| crystal | symmetry | case | functional | remark | substitution energy [eV] |
|---|---|---|---|---|---|
| SrRuGe$_3$ | #107 | substitutional Os impurity at the Ru site, 1 out of 5 | HSE06 | doubtful: it includes the strain energy of another functional's geometry | 0.67 |
| Bi$_3$AsSe$_3$ | #11 | substitutional Te impurity at the Se site (site 1 of 3), 1 out of 12 | MS1 | doubtful: it includes the strain energy of another functional's geometry | 0.03 |
| CdI2-type hafnium ditelluride | - | substitutional Sr impurity at the Hf site, 1 out of 9 | vdW-DF-C09 | doubtful: it includes the strain energy of another functional's geometry | 0.07 |
| CaCu$_2$O$_4$ | #53 | substitutional Hg impurity at the Cu site, 1 out of 8 | HSE06 | doubtful: two programs disagree under PBEsol | 2.11 |